First-principles data

Crystal, Symmetry, Method, Density [g/cm^3], Average distance from each atom to its closest neighbor [angstrom], Unit-cell parameter a [angstrom], Unit-cell parameter b [angstrom], c lattice constant [angstrom], Angle between the a and c axes of the conventional cell [deg]
VWCN, Pm, PBEsol, 11.53, 2.110, 4.876, 2.744, 5.617, 90.03